Crystal, Space group, Functional, Volume [Å³/atom]
GaIrPtSc, "Pmmm, No. 47", DFT-r2SCAN, 15.5
Rb2Cu3FeF12, P1, r2SCAN+U, 14.9
Ga2Ir3Mg, "P4/mmm, No. 123", DFT-r2SCAN, 14.1
Mg4Pd3Zn, "P4/mmm, No. 123", DFT-r2SCAN, 16.1